Simulation summary

We ran r2SCAN+SOC on Pt4Mo5 (I4/mmm, no. 139) and found that its computed band gap is 0.00 eV. When the (101) surface of TiAu4 (I4/m) (13.5 Å film) is calculated with r2SCAN meta-GGA, the computed band gap is 0.00 eV. When the (100) surface of SnAs (I4mm) (9.9 Å film) is calculated with WC, the computed band gap is 0.00 eV. We ran evGW@r2SCAN on RuAsS (P21, no. 4) and found that its computed band gap is 1.64 eV. Experiment gives RuAsS (arsenopyrite type, P21/c) an optical gap of 1.2 eV (298 K, approximate, diffuse reflectance). When the PdBaSi3 (100) surface (I4mm, no. 107) (t_film = 4.4 Å) is calculated with DFT-LDA, the computed band gap is 0.00 eV. When Ir5NbTa3 (Imm2, no. 44) is calculated with DFT-LDA, the computed band gap is 0.00 eV. When a thin (101)-oriented layer of Ag2AuMg3 (roughly 9 Å in thickness, a {310} face of the cubic parent, outermost silver substituted with lithium) is calculated with DFT (PBEsol), the computed band gap is 0.00 eV. We ran r2SCAN meta-GGA on the (11-20) surface of InAlPSb (P3m1) (8.5 Å film) and found that its computed band gap is 1.62 eV. When a thin (100)-oriented layer of In2Te (thickness ≈ 9 Å) is calculated with SOGGA, the computed band gap is 0.00 eV. We ran HSE06 hybrid DFT on the MoNb11 (010) surface (Cmmm, no. 65) (t_film = 13.8 Å) and found that its computed band gap is 0.00 eV. When K2NiF4-type Ca2GeO4 is calculated with PBEsol+D3(BJ), the computed band gap is 3.11 eV. When the SnAg8 (001) surface (I4/mmm, no. 139) (t_film = 8.1 Å) is calculated with DFT (PBEsol), the computed band gap is 0.00 eV. We ran PBEsol+DMFT on the AlFe2W (110) surface (P4/mmm, no. 123) (t_film = 4.0 Å) and found that its computed band gap is 0.00 eV. We ran HSE06 hybrid DFT on the AuPd2RhSc4 (10-10) surface (R-3m, no. 166) (t_film = 6.7 Å) and found that its computed band gap is 0.00 eV. We ran DFT (PBEsol) on the (11-20) surface of Mn2IrN (P-6m2) (9.2 Å film) (remark: doubtful) and found that its computed band gap is 0.00 eV. We ran HSE06 hybrid DFT on the Al3Pd4Ti (11-20) surface (R-3m, no. 166) (t_film = 8.7 Å) and found that its computed band gap is 0.00 eV. When the SnPd6Ca2 (0001) surface (P-3m1, no. 164) (t_film = 17.9 Å) is calculated with DFT (PBEsol), the computed band gap is 0.00 eV. We ran HSE12s on a thin (001)-oriented layer of HgCdTe2 (film thickness ~12 Å, plane indexed on the ordered lattice, S replacing the outermost Te atoms) and found that its computed band gap is 1.22 eV. We ran HSE06 hybrid DFT on the Au5Sc (010) surface (C2/m, no. 12) (t_film = 8.1 Å) and found that its computed band gap is 0.00 eV. We ran HSE06+D3 on Sn2TiS6 (R-3, no. 148) and found that its computed band gap is 1.14 eV. We ran HSE06 hybrid DFT on LaSr2F8 (Immm, no. 71) and found that its computed band gap is 0.00 eV. When Zn5MgSTe3Se2 (Pm, no. 6) is calculated with DFT (PBEsol), the computed band gap is 0.98 eV. We ran PBEsol+DMFT on the VWO4 (100) surface (Pmn21, no. 31) (t_film = 5.6 Å) and found that its computed band gap is 0.67 eV. When an ultrathin sheet of MoTaS2Se2 (P2/m, no. 10) (layer number N = 1) is calculated with HSE06+D3(BJ), the computed band gap is 0.00 eV.